Computed values

rhombohedral ClPbTeTl [R3m] was studied in vdW-DF-cx, where its E_form equals -0.7 eV per atom.
tetragonal CGaSc2Zr [P4/mmm] was studied in PBEsol, where its E_form equals -0.7 eV per atom.
Within revTPSS, cubic Se8Sr6Zr [Fm-3m] (remark: doubtful: it includes the strain energy of another functional's geometry) is found to have an E_form of -2.0 eV per atom.
Within RPA@r2SCAN, L10 IrV is found to have an E_form of -0.5 eV per atom.
monoclinic ordered ZrSe0.75S1.25 [Cm] was studied in vdW-DF2 (remark: doubtful: it includes the strain energy of another functional's geometry), where its E_form equals -1.7 eV per atom.
rhombohedral CdGeIn2O6 [R3] was studied in r²SCAN, where its E_form equals -1.7 eV per atom.
Within PBEsol, trigonal C2Ga2TaV3 [P3m1] is found to have an E_form of -0.6 eV per atom.
Within PBEsol, rhombohedral AlCa2Mg3 [R-3m] is found to have an E_form of -0.1 eV per atom.